DFT results

GGA-PBEsol run on BaPbTi2O6 (space group Fm-3m) (remark: doubtful) finished: hole mass (harmonic mean over directions) = 0.873 m_e
r2SCAN meta-GGA run on Mg2HfGeO6 (space group R3) (remark: doubtful: it includes the strain energy of another functional's geometry) finished: formation energy = -2.9 eV/atom